Simulation summary

| crystal | symmetry | system | theory | remark | result |
|---|---|---|---|---|---|
| tetragonal GaPd6Te | P4/mmm, #123 | - | PET-OMat-S (machine-learned potential) | - | K_0 129 GPa |
| tetragonal CoPt3Ni4 | P4/mmm, #123 | - | SevenNet-l3i5 (machine-learned potential) | - | K_0 218 GPa |
| cubic Ba2UCrO6 | Fm-3m, #225 | - | PET-OMat-S (machine-learned potential) | - | average volume per atom 15 A^3/atom |
| orthorhombic AuAgPdSn | Ama2, #40 | - | PET-OMAD-S (machine-learned potential) | - | average volume per atom 17 A^3/atom |
| tetragonal BaLa2ZnS5 | I4/mcm, #140 | - | hybrid DFT (HSE06) | - | computed band-gap energy 2.3 eV |
| orthorhombic InNbBr5 | Imma, #74 | - | DFT-PBEsol | - | average volume per atom 37 A^3/atom |
| VMnFeGa | F-43m | +1.2% uniaxial strain along [111] | rVV10 | - | orbital contribution to the magnetic moment of the most magnetic element 0.031 Bohr magnetons; strain-induced change in total energy 1.734 meV atom⁻¹; σ_uniaxial (tensile > 0) 3.746 GPa |
| monoclinic Y4Ag4Se3STe4 | Pm, #6 | - | DD-PBE0 | - | computed band-gap energy 2.2 eV |
| monoclinic Ni2AgCu5 | C2/m, #12 | - | DFT-PBEsol | - | magnetic moment per atom 0.0 μB per atom |
| rhombohedral Sc3InAlN5 | R3m, #160 | 6 GPa | DFT-PBEsol | - | computed band-gap energy 0.8 eV |
| rhombohedral Si5CSn4 | R3m, #160 | 3 GPa | DFT-PBEsol | - | N(E) within ~0.2 eV of E_F 0.111 states/eV per atom |
| monoclinic ordered Ge1.5Si1.5N4 | C2, #5 | - | GLLB-SC | doubtful | hole eff. mass (directional harmonic avg.) 1.551 mₑ |
| tetragonal HfTiSi | P4/nmm, #129 | - | hybrid DFT (HSE06) | - | average volume per atom 18 A^3/atom |
| tetragonal YAg2Pb2 | I4/mmm, #139 | - | DFT-PBEsol | - | computed band-gap energy 0.0 eV |
| monoclinic RhAg3Cu4 | P2/m, #10 | - | hybrid DFT (HSE06) | doubtful: it includes the strain energy of another functional's geometry | formation energy per atom 0.2 eV atom⁻¹ |
| monoclinic C2H3AuClN | P21/m, #11 | 0.5 GPa | r²SCAN+D3(BJ)+SOC | - | average volume per atom 13 A^3/atom |
| Ti2V2C3 | R3m | at 3 GPa | WC | - | N(E) within ~0.2 eV of E_F 0.479 states/eV per atom |
| tetragonal Rb4NaAgLi2Te4 | I-42m, #121 | - | PET-OMat-S (machine-learned potential) | - | K_0 18 GPa |
| triclinic C6H12N4O8Sn | P-1, #2 | - | r²SCAN+D3(BJ) | - | average volume per atom 10 A^3/atom |
| trigonal SrB2O3F2 | P31m, #157 | - | SevenNet-0 (machine-learned potential) | - | formation energy per atom -3.0 eV atom⁻¹ |
| rhombohedral IrCo4Ni2 | R3m, #160 | - | DFT-PBEsol | - | formation energy per atom 0.1 eV atom⁻¹ |
| orthorhombic TiNbMoCo | Imm2, #44 | - | hybrid DFT (HSE06) | doubtful: the cells may be in different spin or electronic states, so their differences needn't come from the stated change | formation energy per atom 0.1 eV atom⁻¹ |
| orthorhombic Ba3C | Cmme, #67 | - | r²SCAN+SOC | doubtful: it includes the strain energy of another functional's geometry | formation energy per atom 0.5 eV atom⁻¹ |
| monoclinic Ca2RuRhO6 | C2/m, #12 | - | vdW-DF-cx | - | formation energy per atom -2.1 eV atom⁻¹ |